| compound | symmetry | theory | remark | result |
|---|---|---|---|---|
| Ba2GaTaO6 | Fm-3m | AK13 | doubtful | directional harmonic mean hole mass ⟨1/mh*⟩⁻¹ 1.549 m_e |
| LiAlS2 | R-3m | r2SCAN+D4 | doubtful | directional harmonic mean hole mass ⟨1/mh*⟩⁻¹ 0.804 m_e |
| Ti3N4 | R-3m | mTASK | doubtful: the gap is so narrow that the bands may be inverted | directional harmonic mean hole mass ⟨1/mh*⟩⁻¹ 0.197 m_e |
| Zn6S2Te3Se | P1 | LDA | - | directional harmonic mean hole mass ⟨1/mh*⟩⁻¹ 0.261 m_e |
| LuGaB2O6 | R-3 | PBEsol | - | directional harmonic mean hole mass ⟨1/mh*⟩⁻¹ 1.779 m_e; VRH shear modulus G 82.26 GPa; isotropic Young's modulus in the Voigt–Reuss–Hill (VRH) scheme 213.7 GPa; highest Γ-point phonon frequency of the simulation cell 1226 cm-1; ΔE_mix vs. R-3c LuBO3 and R-3c GaBO3 -2.368 meV atom⁻¹; Poisson's ratio (Hill) 0.299 |
| SrPb3O4 | I4mm | r2SCAN+rVV10 | doubtful | directional harmonic mean hole mass ⟨1/mh*⟩⁻¹ 2.814 m_e |
| NaAu3TiS4 | P-43m | TASK | - | directional harmonic mean hole mass ⟨1/mh*⟩⁻¹ 0.513 m_e |
| Be3HgS3Se | R3m | PBEsol | - | directional harmonic mean hole mass ⟨1/mh*⟩⁻¹ 0.290 m_e; C11 129.1 GPa; C12 44.19 GPa; C13 44.82 GPa; C33 190.2 GPa |
| SrBi2S4 | R-3m | r2SCAN+rVV10 | - | directional harmonic mean hole mass ⟨1/mh*⟩⁻¹ 0.934 m_e |
| Mg2Bi2S4IBr | Cm | r2SCAN+D3(BJ)-ATM | doubtful | directional harmonic mean hole mass ⟨1/mh*⟩⁻¹ 0.985 m_e |
| LaGaSe2 | Pm | PBEsol+SOC | doubtful: the gap is so narrow that the bands may be inverted | directional harmonic mean hole mass ⟨1/mh*⟩⁻¹ 0.314 m_e |
| PbZn4Se2Te3 | R3m | rev-vdW-DF2 | - | directional harmonic mean hole mass ⟨1/mh*⟩⁻¹ 0.281 m_e |
| MgCd2Hg2S5 | Imm2 | PBEsol | - | directional harmonic mean hole mass ⟨1/mh*⟩⁻¹ 0.255 m_e; VRH shear modulus G 16.90 GPa; isotropic Young's modulus in the Voigt–Reuss–Hill (VRH) scheme 46.34 GPa; Poisson's ratio (Hill) 0.371; longitudinal wave velocity of the polycrystalline aggregate 3.876 km s⁻¹ |
| SrWS4 | I41/a | PBEsol | - | directional harmonic mean hole mass ⟨1/mh*⟩⁻¹ 1.280 m_e |
| Cs2SnCl5I | I4mm | r2SCAN | - | directional harmonic mean hole mass ⟨1/mh*⟩⁻¹ 1.171 m_e |
| CsNaK2I4 | P2/m | MS-PBEl | - | directional harmonic mean hole mass ⟨1/mh*⟩⁻¹ 1.393 m_e |
| HfSnTe4 | I-4 | LMBJ | - | directional harmonic mean hole mass ⟨1/mh*⟩⁻¹ 0.610 m_e |
| Sr4SnS5 | I4/mmm | r2SCAN | - | directional harmonic mean hole mass ⟨1/mh*⟩⁻¹ 0.169 m_e |
| YSi2NbO8 | I-4m2 | TM | - | directional harmonic mean hole mass ⟨1/mh*⟩⁻¹ 2.450 m_e |
| Cs3KTe2 | P-4m2 | r2SCAN | - | directional harmonic mean hole mass ⟨1/mh*⟩⁻¹ 2.017 m_e |
| RbHI2 | I4/mcm | HSE06 | doubtful | directional harmonic mean hole mass ⟨1/mh*⟩⁻¹ 0.937 m_e |
| CaSnSe2 | R-3m | LDA | - | directional harmonic mean hole mass ⟨1/mh*⟩⁻¹ 0.242 m_e |
| Cs2SnHgBr6 | R-3 | vdW-DF | - | directional harmonic mean hole mass ⟨1/mh*⟩⁻¹ 0.539 m_e |
| LiYSSe | R3m | r2SCAN | - | directional harmonic mean hole mass ⟨1/mh*⟩⁻¹ 0.865 m_e |